Computed values

TeSe2 (space group C2), 2D sheet, 3-layer slab by r2SCAN+D3(BJ) → hole eff. mass (directional harmonic avg.) 0.357 m_e
Ti3WRu2 (space group P4/mmm), (110)-oriented surface, thickness t = 4.3 Å by MS0 (remark: doubtful: it includes the strain energy of another functional's geometry) → specific surface energy 2.7 J/m²
Y2GeCl2, Cl-site S in a sheet, sublattice concentration 1/14 by PBEsol → calculated electronic gap between occupied and empty levels 0.000 eV
Sr3In4Ga2 (space group C2/m), (010)-oriented surface, thickness t = 9.7 Å by MACE-MPA-0 (machine-learned potential) → specific surface energy 0.6 J/m²
TiRuRhIn (space group F-43m), neutral Ti-on-In antisite, 32-atom cell by HSE12s → density of states within about 0.4 eV of the Fermi energy 0.344 states/eV per atom
ScS (scandium monosulphide) (space group P6_3/mmc), (11-20)-oriented surface, thickness t = 3.6 Å by r2SCAN → mean distance to the closest neighbouring atom 2.490 angstrom, vertical distance between the film's topmost and bottommost nuclei 2.299 angstrom, min. internuclear distance 2.490 angstrom
YAg7Al5 (space group C2), neutral Ag-on-Al antisite defect (site 3 of 3), 26-site supercell by HSE06 → density of states within about 0.4 eV of the Fermi energy 0.276 states/eV per atom
Ta3RuSe8 (space group Cm), neutral Ru-on-Se antisite defect (site 1 of 4), 24-site supercell by optB88-vdW → density of states within about 0.4 eV of the Fermi energy 0.570 states/eV per atom
Sr2Ca2MgCdP4 (space group Cm) by PBEsol → hole eff. mass (directional harmonic avg.) 0.381 m_e, Voigt–Reuss–Hill shear modulus 32.45 GPa, isotropic Young's modulus in the Voigt–Reuss–Hill (VRH) scheme 79.85 GPa, Γ-point frequency of the computational cell's topmost phonon branch 348.9 cm⁻¹, enthalpy of mixing ΔH_mix from the Cmc21 end members SrCaMgP2 and SrCaCdP2 -0.182 meV per atom, ν_VRH 0.230
YZr4Ru5 (space group P4/mmm), Y-site Sc, sublattice concentration 1/4 by PBEsol → density of states within about 0.4 eV of the Fermi energy 0.330 states/eV per atom
Hf3ZrIn3 (space group P6_3/m), neutral interstitial B atom, 28-atom supercell, referenced to the pure elements by HSE06 (remark: doubtful: it includes the strain energy of another functional's geometry) → formation energy -1.4 eV
MgNiSi (space group P4/nmm), (100)-oriented surface, thickness t = 7.7 Å by WC → specific surface energy 1.5 J/m²
Li4CuCl5 (space group R3m), neutral Li vacancy (site 1 of 4), 40-atom cell by LDA (remark: doubtful: the moment doesn't fit the electron count, so bands are partly filled on this k-mesh) → calculated maximum bandgap in the neighbourhood of the Fermi energy 2.423 eV, calculated electronic gap between occupied and empty levels 0.000 eV
SnZnSe2 (space group Pmmn), neutral Sn-on-Zn antisite defect, 32-atom supercell, referenced to the pure elements by LAK (remark: doubtful: it includes the strain energy of another functional's geometry) → formation energy 1.9 eV
Rb3NbSe2Te2 (space group Fmm2) by HISS → average volume per atom 41 Å³/atom
Cu3VS4 (space group I-42m) by revTPSS → calculated electronic gap between occupied and empty levels 0.049 eV
PtNi5GeSi5 (space group Pm), neutral interstitial B atom, 24-site supercell by SG4 → density of states within about 0.4 eV of the Fermi energy 0.339 states/eV per atom
Nb3SBr7 (space group P3m1), 2D sheet, 3-layer slab by HSE06+D3(BJ) (remark: doubtful: the run may have ended in a false, metastable or unconverged electronic or spin state) → calculated band gap 0.2 eV
La2Zn2AsSbO2 (space group P4mm) by HSE06 → calculated maximum bandgap in the neighbourhood of the Fermi energy 0.878 eV, calculated electronic gap between occupied and empty levels 0.878 eV
B20 nickel monosilicide (space group P2_13), Ni-site Mg, sublattice concentration 1/16 by r2SCAN → a-axis lattice constant 4.511 angstrom, ⟨d⟩ from the doped site to its 7 NNs 2.560 angstrom, per-atom volume change ΔV/V0 3.098 %
PtSbSe (space group Pmn21), (010) surface, 15.5 Å film by HSEsol → calculated band gap 0.0 eV
ZnWO4 (space group P2/c), Ag substituting for Zn, 1 in 4 by r2SCAN → total magnetic moment per cell 1 Bohr magnetons, maximum site-projected spin moment 0.492 Bohr magnetons
WMo3Se6Te2 (space group Pmm2), Te-site Sb, sublattice concentration 1/4 by LDA (remark: doubtful) → total magnetic moment per cell 0.002 Bohr magnetons, maximum site-projected spin moment 0.000 Bohr magnetons
Sr6N2OF3 (space group C2/m), neutral F vacancy (site 1 of 2), 36-atom cell, from the pure elements by PBEsol → formation energy 5.5 eV
Ca2SnGeSe4 (space group P2/m), neutral missing Se atom (next to 3 Ca, 1 Ge and 2 Sn), 32-atom supercell, referenced to the pure elements by HSE06 (remark: doubtful: it includes the strain energy of another functional's geometry) → formation energy 2.9 eV
Sc2Pt4AlGe (space group Amm2), neutral Al-on-Pt antisite (next to 1 Al, 2 Ge, 4 Pt and 4 Sc), 24-atom cell, from the pure elements by SevenNet-0 (machine-learned potential) → formation energy 0.1 eV
Pd4Ag5 (space group C2/m), Pd-site Pt (next to 8 Ag and 4 Pd), sublattice concentration 1/16 by SG4 → density of states within about 0.4 eV of the Fermi energy 0.543 states/eV per atom
RbSb (space group P2_1/c), Sb-site Si (8-fold site), sublattice concentration 1/16 by HSE06 → a-axis lattice constant 7.488 angstrom, length of lattice vector b 7.170 angstrom, lattice parameter c 13.94 angstrom, ⟨d⟩ from the doped site to its 2 NNs 2.635 angstrom, per-atom volume change ΔV/V0 -0.950 %
Ga3Al2As4Sb (space group Cm), (010)-oriented surface, thickness t = 6.1 Å by PBEsol (remark: doubtful: the gap is so narrow that the bands may be crossed or inverted) → calculated direct band gap 0.436 eV
Ti4AuSbN2 (space group P-6m2), neutral missing Sb atom, 32-site supercell by optB86b-vdW → density of states within about 0.4 eV of the Fermi energy 0.712 states/eV per atom
AsP (space group P3m1), 2D sheet, 4-layer slab by r2SCAN+D3(BJ) → mean distance to the closest neighbouring atom 2.367 angstrom, distance between the outermost atomic planes 15.09 angstrom, average interlayer spacing 4.596 angstrom
InSbTe4 (space group C2/m), (010)-oriented surface, thickness t = 6.5 Å by mBEEF → ionization energy 5.2 eV